Formula; System; Method; Remark; net growth per cycle (GPC) of Ru at 100 °C [atoms/nm²]
Ru growth on Ru(0001) by thermal ALD, half-cycle A: Ru(CO)5, half-cycle B: CH3CH(CH3)OH; doses: 10 Pa for 2 s then 100 Pa for 10 s, with 5 s purges; a mean-field microkinetic model on optB88-vdW//rev-vdW-DF2 (worse than guessing on published processes); "this model missed its lab check; the model has no sink for the precursor's carbon, so any that stays limits growth; unlimited, CVD-like growth from an endless supply of gas, with solid C favoured"; 5.4